DFT results

r2SCAN+rVV10 gives SnTeSe<sub>3</sub> (space group P6<sub>3</sub>mc) a Te-site V<sub>zz</sub> of -0.41 ×10²¹ V/m² and an EFG asymmetry parameter η at the Te site of 0.00. r2SCAN meta-GGA predicts that intermetallic La<sub>5</sub>CoIrAu<sub>2</sub> (space group Cmc2<sub>1</sub>) has an Ir-site V<sub>zz</sub> of -8.89 ×10²¹ V/m² and an EFG asymmetry parameter η at the Ir site of 0.77. r2SCAN meta-GGA predicts that intermetallic Sr<sub>2</sub>AgAu<sub>2</sub> (space group Immm) has an Au-site V<sub>zz</sub> of 24.3 ×10²¹ V/m², an EFG asymmetry parameter η at the Au site of 0.35, an Au NQCC (absolute value) of 321 MHz and a highest ν<sub>NQR</sub>(Au) of 164 MHz. r2SCAN meta-GGA gives intermetallic Sc<sub>5</sub>Mg<sub>2</sub>Pd<sub>2</sub>Pt (space group P4/mbm) a Pt-site V<sub>zz</sub> of 11.3 ×10²¹ V/m² and an EFG asymmetry parameter η at the Pt site of 0.00. r2SCAN meta-GGA predicts that CaPt4In (space group F-43m) has a Pt-site V<sub>zz</sub> of -27.1 ×10²¹ V/m² and an EFG asymmetry parameter η at the Pt site of 0.00. r2SCAN meta-GGA gives Sr2Ir2Si (space group C2/c) an Ir-site V<sub>zz</sub> of -33.5 ×10²¹ V/m² and an EFG asymmetry parameter η at the Ir site of 0.60. r2SCAN+rVV10 predicts that OsC<sub>6</sub>N<sub>4</sub>H<sub>8</sub>Cl<sub>4</sub> (space group P-1) has an Os-site V<sub>zz</sub> of 48.6 ×10²¹ V/m², an EFG asymmetry parameter η at the Os site of 0.74, an Os NQCC (absolute value) of 1010 MHz and a highest ν<sub>NQR</sub>(Os) of 550 MHz. r2SCAN meta-GGA gives ScFePt2 (space group P4/mmm) a Pt-site V<sub>zz</sub> of 15.6 ×10²¹ V/m² and an EFG asymmetry parameter η at the Pt site of 0.55. r2SCAN meta-GGA predicts that intermetallic La<sub>8</sub>RuIr<sub>2</sub>Pd (space group P2/m) has an Ir-site V<sub>zz</sub> of -15.0 ×10²¹ V/m² and an EFG asymmetry parameter η at the Ir site of 0.95. r2SCAN meta-GGA predicts that intermetallic Ca<sub>2</sub>Au<sub>6</sub>In (space group P-3m1) has an Au-site V<sub>zz</sub> of -8.96 ×10²¹ V/m² and an EFG asymmetry parameter η at the Au site of 0.06. r2SCAN meta-GGA gives intermetallic PrAuAl (space group Pnma) an Au-site V<sub>zz</sub> of -7.56 ×10²¹ V/m², an EFG asymmetry parameter η at the Au site of 0.95, an Au NQCC (absolute value) of 100 MHz and a highest ν<sub>NQR</sub>(Au) of 57.0 MHz. r2SCAN meta-GGA predicts that calcium yttrium iridium germanide (CaYIr<sub>2</sub>Ge<sub>4</sub>) (space group Immm) has an Ir-site V<sub>zz</sub> of -20.5 ×10²¹ V/m², an EFG asymmetry parameter η at the Ir site of 0.31, an Ir NQCC (absolute value) of 404 MHz and a highest ν<sub>NQR</sub>(Ir) of 205 MHz. r2SCAN meta-GGA gives intermetallic YPtSn<sub>3</sub> (space group I4mm) a Pt-site V<sub>zz</sub> of -9.27 ×10²¹ V/m² and an EFG asymmetry parameter η at the Pt site of 0.00. r2SCAN meta-GGA gives intermetallic Ti<sub>2</sub>TaAu (space group P4/mmm) an Au-site V<sub>zz</sub> of -29.3 ×10²¹ V/m², an EFG asymmetry parameter η at the Au site of 0.00, an Au NQCC (absolute value) of 388 MHz and a highest ν<sub>NQR</sub>(Au) of 194 MHz. r2SCAN+U predicts that manganese indium oxide (Mn<sub>3</sub>In<sub>2</sub>O<sub>8</sub>) (space group P-1) has an In-site V<sub>zz</sub> of -7.17 ×10²¹ V/m², an EFG asymmetry parameter η at the In site of 0.35, an In NQCC (absolute value) of 134 MHz and a highest ν<sub>NQR</sub>(In) of 22.1 MHz. r2SCAN+rVV10 gives potassium copper gold iodide (K<sub>2</sub>CuAuI<sub>6</sub>) (space group I4/mmm) an Au-site V<sub>zz</sub> of 7.91 ×10²¹ V/m², an EFG asymmetry parameter η at the Au site of 0.00, an Au NQCC (absolute value) of 105 MHz and a highest ν<sub>NQR</sub>(Au) of 52.3 MHz. r2SCAN meta-GGA gives Mg2Ir2B (space group Cmmm) an Ir-site V<sub>zz</sub> of 22.4 ×10²¹ V/m² and an EFG asymmetry parameter η at the Ir site of 0.78. r2SCAN meta-GGA gives intermetallic Sr<sub>5</sub>Au<sub>2</sub>Ga (space group I4/mcm) an Au-site V<sub>zz</sub> of -14.1 ×10²¹ V/m², an EFG asymmetry parameter η at the Au site of 0.56, an Au NQCC (absolute value) of 186 MHz, a highest ν<sub>NQR</sub>(Au) of 97.7 MHz and a Ga-site V<sub>zz</sub> of 0.61 ×10²¹ V/m². r2SCAN meta-GGA gives jacutingaite (HgPt<sub>2</sub>Se<sub>3</sub>) a Hg-site V<sub>zz</sub> of -10.5 ×10²¹ V/m², an EFG asymmetry parameter η at the Hg site of 0.00, a Hg NQCC (absolute value) of 98.7 MHz and a highest ν<sub>NQR</sub>(Hg) of 49.3 MHz. r2SCAN+rVV10 predicts that Au(SeH)Se (space group C2/m) has an Au-site V<sub>zz</sub> of 24.1 ×10²¹ V/m², an EFG asymmetry parameter η at the Au site of 0.35, an Au NQCC (absolute value) of 319 MHz and a highest ν<sub>NQR</sub>(Au) of 162 MHz. r2SCAN+U predicts that Ni<sub>3</sub>Mn<sub>2</sub>V(PO<sub>4</sub>)<sub>6</sub> (space group P1) has a V-site V<sub>zz</sub> of -5.60 ×10²¹ V/m², an EFG asymmetry parameter η at the V site of 0.40, a V NQCC (absolute value) of 7.05 MHz and a highest ν<sub>NQR</sub>(V) of 1.48 MHz. r2SCAN+rVV10 gives calcium arsenide (CaAs) (space group P6<sub>3</sub>/mmc) an As-site V<sub>zz</sub> of 33.3 ×10²¹ V/m² and an EFG asymmetry parameter η at the As site of 0.00. r2SCAN+rVV10 gives Hg2Tl6Te3 (space group P-1) a Hg-site V<sub>zz</sub> of -6.54 ×10²¹ V/m², an EFG asymmetry parameter η at the Hg site of 0.69, a Hg NQCC (absolute value) of 61.2 MHz and a highest ν<sub>NQR</sub>(Hg) of 32.9 MHz. r2SCAN+rVV10 gives CsLuHgTe3 (space group Cmcm) a Hg-site V<sub>zz</sub> of -13.0 ×10²¹ V/m², an EFG asymmetry parameter η at the Hg site of 0.67, a Hg NQCC (absolute value) of 121 MHz and a highest ν<sub>NQR</sub>(Hg) of 65.1 MHz.